Calculated properties

orthorhombic AlNi$_2$Ho$_2$ (space group Immm)
functional: r2SCAN meta-GGA
remark: metallic, and in good metals electrons carry most of the heat
bulk/shear modulus ratio: 2.51
longitudinal speed of sound: 4.21 km/s
transverse acoustic velocity: 2.15 km/s
Debye sound velocity v$_D$: 2.40 km/s
T$_D$: 272 K
κ$_{min}$: 0.68 W/m-K

tetragonal RuMnNb$_2$ (space group P4/mmm)
functional: r2SCAN meta-GGA
remark: metallic, and in good metals electrons carry most of the heat
bulk/shear modulus ratio: 2.80
longitudinal speed of sound: 6.15 km/s
transverse acoustic velocity: 3.03 km/s
Debye sound velocity v$_D$: 3.40 km/s
T$_D$: 411 K
κ$_{min}$: 1.1 W/m-K

NaC4N3 (space group P-1)
functional: r2SCAN meta-GGA
bulk/shear modulus ratio: 3.11
longitudinal speed of sound: 4.26 km/s
transverse acoustic velocity: 2.02 km/s
Debye sound velocity v$_D$: 2.28 km/s
T$_D$: 272 K
κ$_{min}$: 0.74 W/m-K

Sr2Zn2As3 (space group C2/m)
functional: r2SCAN meta-GGA
bulk/shear modulus ratio: 1.49
longitudinal speed of sound: 4.45 km/s
transverse acoustic velocity: 2.65 km/s
Debye sound velocity v$_D$: 2.93 km/s
T$_D$: 303 K
κ$_{min}$: 0.65 W/m-K

Pt6AgSn (space group P4/mmm)
functional: r2SCAN meta-GGA
remark: metallic, and in good metals electrons carry most of the heat
bulk/shear modulus ratio: 4.56
longitudinal speed of sound: 3.96 km/s
transverse acoustic velocity: 1.63 km/s
Debye sound velocity v$_D$: 1.85 km/s
T$_D$: 218 K
κ$_{min}$: 0.63 W/m-K

Sc2ZrZn2 (space group Cmcm)
functional: r2SCAN meta-GGA
remark: metallic, and in good metals electrons carry most of the heat
bulk/shear modulus ratio: 2.01
longitudinal speed of sound: 5.15 km/s
transverse acoustic velocity: 2.82 km/s
Debye sound velocity v$_D$: 3.14 km/s
T$_D$: 347 K
κ$_{min}$: 0.83 W/m-K

orthorhombic MgLiAsO$_4$ (space group Pnma)
functional: r2SCAN meta-GGA
bulk/shear modulus ratio: 1.52
longitudinal speed of sound: 6.64 km/s
transverse acoustic velocity: 3.93 km/s
Debye sound velocity v$_D$: 4.35 km/s
T$_D$: 587 K
κ$_{min}$: 1.7 W/m-K

Rh7Ge (space group Fm-3m)
functional: r2SCAN meta-GGA
remark: metallic, and in good metals electrons carry most of the heat
bulk/shear modulus ratio: 2.00
longitudinal speed of sound: 6.05 km/s
transverse acoustic velocity: 3.32 km/s
Debye sound velocity v$_D$: 3.70 km/s
T$_D$: 459 K
κ$_{min}$: 1.2 W/m-K

tetragonal NbTiY$_2$Ge$_2$ (space group P$\bar{4}$m2)
functional: r2SCAN meta-GGA
remark: metallic, and in good metals electrons carry most of the heat
bulk/shear modulus ratio: 1.72
longitudinal speed of sound: 5.36 km/s
transverse acoustic velocity: 3.06 km/s
Debye sound velocity v$_D$: 3.40 km/s
T$_D$: 367 K
κ$_{min}$: 0.84 W/m-K

orthorhombic Sn$_3$Pt$_2$Y$_3$ (space group Cmcm)
functional: r2SCAN meta-GGA
remark: metallic, and in good metals electrons carry most of the heat
bulk/shear modulus ratio: 2.03
longitudinal speed of sound: 4.28 km/s
transverse acoustic velocity: 2.34 km/s
Debye sound velocity v$_D$: 2.60 km/s
T$_D$: 271 K
κ$_{min}$: 0.61 W/m-K

NdOCl (space group P4/nmm)
functional: r2SCAN meta-GGA
bulk/shear modulus ratio: 2.10
longitudinal speed of sound: 4.85 km/s
transverse acoustic velocity: 2.62 km/s
Debye sound velocity v$_D$: 2.92 km/s
T$_D$: 328 K
κ$_{min}$: 0.80 W/m-K

Mg3Rh4Ga (space group R-3m)
functional: r2SCAN meta-GGA
remark: metallic, and in good metals electrons carry most of the heat
bulk/shear modulus ratio: 1.95
longitudinal speed of sound: 5.57 km/s
transverse acoustic velocity: 3.07 km/s
Debye sound velocity v$_D$: 3.42 km/s
T$_D$: 420 K
κ$_{min}$: 1.1 W/m-K